DFT results

Within GGA-PBEsol, diffusive transport of tin along the Σ3[1-10](112) symmetric tilt GB in rhodium (fcc) (remark: the same calculation in r2SCAN missed its lab check) is found to have an energy change on segregation from the lowest-energy site in bulk Rh (negative if energetically favourable) of -0.37 eV.